First-principles data

Within r2SCAN meta-GGA, a (0001) slab of Hf3Al4C6 (R-3m, #166) is found to have a work function φ of 4.2 eV.

A (21-30) slab of Sc2GeN (P63/mmc, #194) was studied in r2SCAN meta-GGA, where its work function φ equals 2.9 eV.

Within r2SCAN meta-GGA, a (210) slab of FeSi-type PtGa is found to have a work function φ of 4.8 eV.

Within r2SCAN meta-GGA, a (110) slab of Rh3BiH (Pm-3m, #221) is found to have a work function φ of 4.5 eV.

Within r2SCAN+rVV10, a (105) slab of La4Zn2O (I4/mmm, #139) is found to have a work function φ of 2.8 eV.

Within DFT (PBEsol), the (11-21) surface of LaNi3Cu2 (P6/mmm) (no spin) is found to have a work function φ of 4.0 eV.

The (10-10) surface of ThAl3 (P63/mmc) was studied in r2SCAN meta-GGA, where its work function φ equals 3.1 eV.

Within r2SCAN meta-GGA, the (010) surface of Ti10O13 (C2/m) is found to have a work function φ of 2.3 eV.

A (210) slab of B2 IrAl was studied in r2SCAN meta-GGA, where its work function φ equals 4.6 eV.

A (10-10) slab of Ti2ZnC (P63/mmc, #194) was studied in DFT-LDA, where its work function φ equals 3.7 eV.

The (12-32) surface of Hf2V3Co (R-3m) (no spin) was studied in r2SCAN meta-GGA, where its work function φ equals 3.8 eV.

The (310) surface of B2 TiRu (Pm-3m) was studied in r2SCAN meta-GGA, where its work function φ equals 3.7 eV.

As measured, TiB2 (P6/mmm) has a work function of 4.1 eV (298 K). The (10-11) surface of AlB2-type TiB2 (P6/mmm) was studied in r2SCAN meta-GGA, where its work function φ equals 4.5 eV.

A (211) slab of Ho2MgGe2 (P4/mbm, #127) was studied in r2SCAN meta-GGA, where its work function φ equals 3.6 eV.

A (100) slab of Pd4Au3Al (I4/mmm, #139) was studied in r2SCAN meta-GGA, where its work function φ equals 5.0 eV.

The (0001) surface of NbZn3Ga3 (R-3m) was studied in r2SCAN meta-GGA, where its work function φ equals 4.1 eV.

A (011) slab of ThRu2B2 (Fddd, #70) was studied in DFT (PBEsol), where its work function φ equals 3.1 eV.

Within r2SCAN meta-GGA, a (31-1) slab of YZr3N4 (C2/m, #12) is found to have a work function φ of 1.9 eV.

Within r2SCAN meta-GGA, a (100) slab of epsilon-Fe5Al8 is found to have a work function φ of 4.1 eV.

The (10-16) surface of Ac4Pt3Te (P63/mmc) was studied in r2SCAN meta-GGA, where its work function φ equals 3.1 eV.

A (331) slab of L21 Ni2TiGa (NSP calculation) was studied in DFT (PBEsol), where its work function φ equals 4.0 eV.

Within r2SCAN meta-GGA, a (201) slab of LaMg4Al2 (P42/mnm, #136) is found to have a work function φ of 3.6 eV.

Experimentally, ZrSi2 (Cmcm) has a work function of 3.95 eV. A (021) slab of C49 zirconium disilicide was studied in DFT (PBEsol), where its work function φ equals 4.8 eV.

A (210) slab of Ta3Sn (Pm-3n, #223) was studied in r2SCAN meta-GGA, where its work function φ equals 4.3 eV.